compound & space group & case & method & remark & result \\
\hline
YHOS & P21/m & (010) surface, 5.8 Å film & DFT-LDA & - & ionization energy 4.98 eV \\
PdAu₂Zn₆(100) surface & #12 & film thickness 8.3 Å & r2SCAN meta-GGA & - & surface formation energy 1.20 J/m^2 \\
ordered Sr₀.₇Ca₀.₃ & #2 & - & HSE06 hybrid DFT & doubtful: it includes the strain energy of another functional's geometry & formation energy from the elements 0.01 eV/atom \\
HfNb₅C₄(100) surface & #12 & film thickness 6.6 Å & HSE06 hybrid DFT & - & computed band gap 0.00 eV \\
Ba₂MgAsSb & #36 & - & DFT (PBEsol) & - & CBM effective mass 0.36 m_0 \\
ordered In₀.₅Al₀.₅B₂N₃ & #156 & silicon at the indium position (Si_In), 1-in-4 replacement & DFT (PBEsol) & - & total magnetization of the cell 1 μ_B; maximum local spin moment 0.235 μ_B \\
Cr₃Ni & #223 & zinc at the nickel position (Zn_Ni), 1-in-8 replacement & PET-OMat-S (machine-learned potential) & - & ΔE_sub 0.46 eV \\
La₆Bi₂AsTe₃ & #2 & - & DFT (PBEsol) & - & DOS within ~0.4 eV of E_F 0.463 states/eV per atom \\
MgTiAuAg & #216 & lithium at the silver position (Li_Ag), 1-in-8 replacement & r2SCAN meta-GGA & - & lattice parameter a 6.488 Å; ⟨d_NN⟩ (dopant site, 8-fold coordination) 2.816 Å; relative change in mean atomic volume -0.448 % \\
Ta₈Sn(110) surface & #139 & film thickness 6.9 Å & r2SCAN meta-GGA & - & E_vac − E_F 4.87 eV \\
Sc₃CoAl₅ & #38 & neutral interstitial cobalt (Coᵢ), calculated in a cell of 36 atoms & DFT-LDA & - & DOS within ~0.4 eV of E_F 0.559 states/eV per atom \\
AgInTe₂ (silver indium ditelluride) & #122 & hafnium at the indium position (Hf_In), 1-in-8 replacement & r2SCAN meta-GGA & - & ΔE_sub 0.27 eV \\